Computed values

With WC, we obtain for LuCu$_4$In (F$\bar{4}$3m) ((001) biaxial strain, ε = +3.6%) a V/N of 15 Å3/atom.